DFT results

r2SCAN with semicore states gives an In atom (bonded to 5 O at 2.12 to 2.19 Å) in amorphous In-Ga-Zn oxide (In:Ga:Zn = 5:1:3) (defect-free, quenched sample 1) (remark: such values missed their lab check, which had only other elements; a learned potential made the glass) a quadrupole coupling C_Q of ¹¹⁵In of -208 MHz.
PBEsol on r2SCAN+rVV10 geometries gives anatase TiO2 with 1 Be for Ti and 2 interstitial H in 8 formula units (lowest arrangement found, stress-free, space group P1, the ideal anatase cell's axes a ≤ b) (remark: this method missed its lab check) an optical permittivity along a of 6.37, an optical permittivity along b of 5.87 and an optical permittivity along c of 5.58.
r2SCAN+rVV10 gives perovskite BaZrO3 with 4 Ca for Ba in 8 formula units (one quasi-random cell, stress-free, space group Pm) (remark: not checked against measurements) a computed band gap of 3.95 eV.
transition-state theory on r2SCAN+rVV10 predicts that the reaction HBpin → B(pin)* + H* (HBpin = pinacolborane) on clean tungsten (110) surface (1.13 nm² slab cell, gas phase at 10 Pa) (remark: this method missed its lab check on sticking probabilities; assumes that the H is carried off) has a log10 of the net rate per site in s⁻¹, ignoring competing reactions (150 °C) of 4.4, a log10 of the net rate per site in s⁻¹, ignoring competing reactions (250 °C) of 4.3, a log10 of the net rate per site in s⁻¹, ignoring competing reactions (350 °C) of 4.3 and a log10 of the net rate per site in s⁻¹, ignoring competing reactions (450 °C) of 4.2.
harmonic transition-state theory on RPBE//rev-vdW-DF2 gives the elementary step SiH2OC(CH3)(CHC(CH3)(O))(ads) → acac(ads) + SiH2(ads) on the Ir(211) surface (acac: acetylacetonate) (remark: a pose with a barely broken bond is lower; the saddle has no imaginary mode on a rigid slab; the barrier may be too low, as DFT didn't follow the whole path) a log10 of the forward rate constant in s⁻¹ (200 °C) of 5.7, a log10 of the forward rate constant in s⁻¹ (300 °C) of 7.0 and a log10 of the forward rate constant in s⁻¹ (400 °C) of 7.8.
HSE06 on r2SCAN geometries predicts that SiGe (F-43m) with C on 6.25% of the Si sites (1.5×10²¹ cm⁻³) (ordered alloy, periodic array of neutral dopants, at the undoped r2SCAN lattice, no spin-orbit coupling) (remark: not checked against measurements) has a shift of the valence band edge on doping (aligned at the host's cores) of -0.012 eV, a spectral weight kept by the valence band edge of 94 %, a share of the valence band edge on C of 2.8 %, a shift of the conduction band edge on doping (aligned at the host's cores) of 0.009 eV, a spectral weight kept by the conduction band edge of 95 % and a share of the conduction band edge on C of 3.3 %.
B2GP-PLYP-D3(BJ)//ωB97X-D3(BJ) predicts that the gas-phase dissociative electron attachment e⁻ + CH2=C=CH2 → CH2C≡CH⁻ + H (parent molecule: allene) (remark: not checked against measurements) has a thermochemical threshold energy at 0 K of 2.90 eV.
optB88-vdW//r2SCAN+rVV10 predicts that the reaction O-[C4H12NSi]* + Hf(NMe2)4 → O-Hf(NMe2)3* + [C4H12NSi]NMe2* (Hf(NMe2)4 = tetrakis(dimethylamido)hafnium) at a full inhibitor layer of bis(dimethylamino)dimethylsilane (bound by SiMe2(NMe2)2 + H* → SiC4H12N* + C2H7N; 2.0 per nm²), less one molecule per cell, on amorphous TiO2 film surface with an areal OH density of 4.1/nm² (supercell area of 1.46 nm²) (remark: not checked against measurements; one patch of a glass that a learned potential made) has a reaction energy (from the separated reactants to the adsorbed products) of -1.54 eV.
r2SCAN+rVV10 predicts that a free-standing (110) slab of cubic (Fm-3m) HfO2 with 8 cation layers (3 H2O adsorbed on each surface per 36 Å² cell) (remark: not checked against measurements; the film left that phase as it relaxed, and what it became depends on the search; some molecules are loosely bound and turn easily; sensitive to the arrangement of H) has a mean cation Bader charge in cation layer 1 (counted from the face with the higher vacuum level) of 2.66 e, a mean cation Bader charge in cation layer 2 (counted from the face with the higher vacuum level) of 2.66 e, a mean cation Bader charge in cation layer 3 (counted from the face with the higher vacuum level) of 2.66 e, a mean cation Bader charge in cation layer 4 (counted from the face with the higher vacuum level) of 2.66 e, a mean cation Bader charge in cation layer 5 (counted from the face with the higher vacuum level) of 2.66 e and a mean cation Bader charge in cation layer 6 (counted from the face with the higher vacuum level) of 2.66 e.
r2SCAN+rVV10 with PBEsol's Born charges and ε∞ predicts that anatase TiO2 with 1 Y for Ti and 1 Sb for Ti in 8 formula units (lowest arrangement found, stress-free, space group P1, the ideal anatase cell's axes a ≤ b, single domain at 0 K and fixed strain) (remark: this method missed its lab check; functionals disagree on whether it's polar; the cell is polar, so this may be a frozen ferroelectric's response) has a lowest principal static permittivity of 19.4, a middle principal static permittivity of 36.5 and a highest principal static permittivity of 64.8.
HSE06 + one-dimensional multiphonon theory predicts that a substitutional N impurity at the C site neighboring interstitial H in 4H-silicon carbide in #186 (at a cubic (k) C lattice site, total spin moment 0 μB in the +2 charge state and 1 μB in the +1 charge state) (remark: a lower electronic state was found; it has rearranged away from the named sites; one charge is never the lowest (negative U); the pair isn't bound at some charges; one vibration describes it poorly; such values missed their lab check badly, and real capture can be far faster) has a direct multiphonon capture cross-section at 300 K (hole capture at charge +1) of 1.2e-19 cm², a direct multiphonon capture cross-section at 150 K (hole capture at charge +1) of 1.4e-20 cm², a direct multiphonon capture cross-section at 450 K (hole capture at charge +1) of 5.1e-19 cm², a direct multiphonon capture coefficient at 300 K (hole capture at charge +1) of 1.1e-12 cm³/s and an activation energy of the capture cross-section near 300 K (hole capture at charge +1) of 0.09 eV.
r2SCAN+rVV10 gives the reaction SiMe3(NMe2) → SiMe3* + NMe2* (SiMe3(NMe2) = (dimethylamino)trimethylsilane) on bare Cu(111) (0.88 nm² cell) a Si-N distance at the transition state (a bond that the reaction breaks) of 2.42 Å and a lower bound on the transition state's imaginary frequency of 158 cm-1.
transition-state theory on optB88-vdW//r2SCAN+rVV10 (no better than guessing on published processes) gives the initial uptake of MoF6 with no inhibitor on bare Mo(110) versus amorphous Si3N4 with 4.3 F and 4.3 NH per nm² (partial pressure of the precursor: 10 Pa) (remark: r2SCAN+rVV10 missed its lab check on sticking probabilities; first steps on ideal surfaces, not a film's selectivity; one patch of a glass that a learned potential made; the limits are for a further step that takes 1 s or no time; the slab has a lower form; this approach missed its lab check on selectivity; uptake on Mo(110) may be too high) a lower limit of log10 of the uptake rate on Mo(110) over that on fluorinated Si3N4 (250 °C) of 0.0, a lower limit of log10 of the uptake rate on Mo(110) over that on fluorinated Si3N4 (400 °C) of 0.0, a lower limit of log10 of the uptake rate on Mo(110) over that on fluorinated Si3N4 (550 °C) of 0.0, a upper limit of log10 of the uptake rate on Mo(110) over that on fluorinated Si3N4 (250 °C) of 6.5, a upper limit of log10 of the uptake rate on Mo(110) over that on fluorinated Si3N4 (400 °C) of 7.9 and a upper limit of log10 of the uptake rate on Mo(110) over that on fluorinated Si3N4 (550 °C) of 7.2.
r2SCAN predicts that interstitial H near the interfaces of ZrO2 on an interfacial SiO2 layer on Si(001) (6.5 Å on the Si side of interface 1, the top Si(001) face under SiO2, coordinated by 2 Si at charge +1 and by 1 Si at charge -1) (remark: one site in one model; its depth differs with its charge; the same calculation in HSE06 missed its lab check) has a transition level above valence band of Si (+1/-1) of 0.56 eV.
transition-state theory on r2SCAN+rVV10 gives the reaction O-MoF5* + H2O → O-MoF4(OH)* + HF (co-reactant's ligand exchange; following O-H* + MoF6 → O-MoF5* + HF; the grafted Mo is bonded to one O of the surface) on hydroxylated α-Al2O3 substrate, (0001) face, bridging OH site density 15.3 nm⁻² (surface supercell of 1.37 nm²) (remark: this method missed its lab check on barriers; the saddle may be that of another motion) a log10 of the rate of crossing the barrier in s⁻¹ (from the gas at 1 Torr, per free site, 100 °C) of -0.1, a log10 of the rate of crossing the barrier in s⁻¹ (from the gas at 1 Torr, per free site, 200 °C) of -0.2, a log10 of the rate of crossing the barrier in s⁻¹ (from the gas at 1 Torr, per free site, 300 °C) of -0.3, a log10 of the rate of crossing the barrier in s⁻¹ (from the gas at 1 Torr, per free site, 400 °C) of -0.3, a log10 of the rate constant of crossing the barrier in s⁻¹ (from the adsorbed state, 100 °C) of 1.6 and a log10 of the rate constant of crossing the barrier in s⁻¹ (from the adsorbed state, 200 °C) of 3.3.
HSE06 on r2SCAN geometries predicts that an O atom (bonded to 3 Ga; 3.35 Å from the defect) at an O vacancy (charge 0; the missing O was bonded to 3 Ga; nearest metals Ga at 1.5 Å, Ga at 1.6 Å, Ga at 2.5 Å, Ga at 3.3 Å and Ga at 3.3 Å) in Ga2O3 in the amorphous phase (remark: such values missed their lab check; a learned potential made the glass) has a quadrupole coupling C_Q of ¹⁷O of 6.16 MHz.
r2SCAN on r2SCAN+rVV10 geometries gives a C atom (bonded to 2 H and 2 C; C-C 1.51 to 1.52 Å) of intact adsorbed BuSH on adsorbate-free Rh(111) (adsorbed at an areal density of 1.01/nm²) (remark: at best metastable, as a reacted form is lower) a Bader charge of C (ground state) of 0.00 e, a Bader charge of C (with the core hole, counting its charge) of -1.08 e and an adsorbate's gain of Bader electrons with the core hole (which overstates the charge transfer) of 0.49.
HSE06 gives interstitial H in non-crystalline In-Ga oxide of metal ratio In:Ga = 2:1 (site-averaged, EF at the CBM, relative to ½H2) (remark: a learned potential made the glass; not checked against measurements; some of its traps are shallow in r2SCAN, and may ionise in a larger cell) a formation energy (charge -1) of 1.03 eV.
harmonic transition-state theory on optB88-vdW//rev-vdW-DF2 predicts that the reaction Ti(N(CH3)2)2Cl* + AlH3Cl* → TiH(N(CH3)2)2Cl* + AlH2Cl* on Al-terminated Al3Ti(110) (remark: the same calculation in rev-vdW-DF2 missed its lab check on barriers) has a log10 of the forward rate constant in s⁻¹ (200 °C, per site at unit coverages) of 8.5, a log10 of the forward rate constant in s⁻¹ (300 °C, per site at unit coverages) of 9.2, a log10 of the forward rate constant in s⁻¹ (400 °C, per site at unit coverages) of 9.7 and a log10 of the backward rate constant in s⁻¹ (300 °C, per site at unit coverages) of 7.3.
ωB97M-V/SMD//B3LYP-D4 predicts that the first transition state in the aqueous cleavage of the Sn-O bond of Sn(OH)3-OSi(OH)3 (a cluster model of a silicate of Sn) by HF2⁻ (3 further explicit waters, etchant at 1 mol/L, a path on which the metal first binds the new group; at this point: Sn-F forms) has a Sn-O Wiberg bond order (bond to the leaving group) of 0.61, an intrinsic atomic orbital charge on the central Sn of 1.99 e, an intrinsic atomic orbital charge on the leaving O of -1.03 e and a Sn-F Wiberg bond order (forming bond) of 0.06.
scalar-relativistic CCSD(T) gives a single gas-phase pair of neutral Pt atoms (lowest-energy electronic solution found, vs. two non-interacting atoms) (remark: not checked against measurements) an interaction energy (0.45 Å apart) of 7966.7 eV, an interaction energy (1 Å apart) of 329.9 eV and an interaction energy (1.1 Å apart) of 204.0 eV.
ωB97M-V//PBE0-D3(BJ) gives the gas-phase reaction ZnMe(OH) → ZnMe + OH (remark: not checked against measurements) a bond dissociation enthalpy at 298 K of 426.2 kJ/mol, a Gibbs energy of reaction at 298 K and 1 bar of 388 kJ/mol, a Gibbs energy of reaction at 500 K and 1 bar of 360 kJ/mol and a Gibbs energy of reaction at 700 K and 1 bar of 333 kJ/mol.
PBEsol gives H atoms dispersed at random in the lattice interstices of cobalt in #194 (c = 12.0/100 per lattice site, FM starting guess) a shortest distance from H to the nearest H of 2.46 Å, a shortest distance from H to the nearest Co of 1.73 Å and a shortest distance from Co to the nearest Co of 2.37 Å.
RPBE//rev-vdW-DF2 predicts that the reaction CH3NHCH2CH2* → CH3NHCH2CH* + H* on Ni/Si-terminated NiSi(111) (remark: not checked against measurements) has a reaction energy (each species adsorbed separately) of -0.14 eV.
LC-ωPBE-D3(BJ)/SMD//B3LYP-D4 gives the aqueous cleavage of the Si-O bond of Si(OH)2-O in the ring Si(OH)2O(Si(OH)2O)2 (a cluster model of strained SiO2) by HF with H3O⁺ (microsolvated by 3 additional H2O, c(preassociated etchant) = 1 mol/L, associative path) (remark: this method missed its lab check; in ωB97M-V/SMD it lies below a neighboring minimum, so is no barrier from that side) a Gibbs energy of the second transition state relative to the separated reactants (H transfer, 25 °C) of 37.8 kJ/mol.
ωB97X-D3(BJ) predicts that gaseous InH2(hmds)⁻ (doublet, anion of: (bis(trimethylsilyl)amido)dihydridoindium) has a zero-point energy of 6.538 eV.
optB88-vdW//rev-vdW-DF2 gives the reaction MoBr2* → MoBr* + Br* on Mo(110) precovered with 23.2 B per nm² (1.12 nm² cell) (remark: the same calculation in rev-vdW-DF2 missed its lab check on clean surfaces' barriers; no saddle, as the path falls straight to the products) an energy of the proposed path's top above the adsorbed reactant of 0.00 eV and an energy of the proposed path's top above the separately adsorbed products of 0.40 eV.
r2SCAN on r2SCAN+rVV10 geometries predicts that the reaction B-N + NH3 → B-NH2 + H-N of one molecule with one B-N bond in sp²-bonded amorphous BN (at a typical 1.5 Å bond making B–N–B angles of 114° and 115°, target B bonded to 3 N, leaving N to 3 B) (remark: not checked against measurements; the glass is a bond-switching model; other bonds change too) has an energy of the molecule beside the bond before it reacts (relative to the free gas and the empty glass) of 0.50 eV.
PBEsol on HSE06 geometries predicts that Tc on Si's site in diamond cubic Si in Fd-3m (charge 0, spin 1/2, about D2d symmetry, nucleus: Tc with 4 Si at 2.37 Å, part of the defect and with the most spin) (remark: not checked against measurements; another electronic state than HSE06's; not a gapped ground state in this method) has a quadrupole coupling eQVzz/h of ⁹⁹Tc of -0.41 MHz.
G0W0 from r2SCAN gives amorphous In-Zn oxide (In:Zn = 1:5) (remark: a learned potential made the glass; larger cells give narrower gaps; not converged in some cells) a computed gap with tail states of 2.37 eV.
harmonic transition-state theory on RPBE//rev-vdW-DF2 predicts that the reaction Rh(CH2CHCH2)(CO)2* → Rh(CH2CCH2)(CO)2* + H* on Si-terminated MnP-type RhSi(011) (axes b < a < c) (remark: the barrier may be too low, as DFT didn't follow the whole path) has a log10 of the forward rate constant in s⁻¹ (200 °C) of -3.0, a log10 of the forward rate constant in s⁻¹ (300 °C) of 0.0, a log10 of the forward rate constant in s⁻¹ (400 °C) of 2.1, a log10 of the backward rate constant in s⁻¹ (300 °C, per site at unit coverages) of -2.3 and a log10 of the reaction probability per collision from the gas (300 °C) of -11.0.
ωB97X-D3(BJ) predicts that gaseous AlCl(AsH3)⁺ (doublet, cation of: (arsine)chloroaluminium) has a zero-point energy of 0.727 eV, a lowest harmonic wavenumber of 44 cm-1 and a highest harmonic wavenumber of 2393 cm-1.